Simulation summary

GaN (No. 186), Ga-site vacancy at the core of an a-type threading edge dislocation, Burgers vector 1/3⟨11-20⟩, line along [0001], glide plane (1-100), core structure: 8 ring, one defect per 10.4 Å of line by r2SCAN meta-GGA (remark: a neighbour fills the vacancy at the core or in the bulk) => distance of its best site from the core's centre (charge 0) 0.4 Å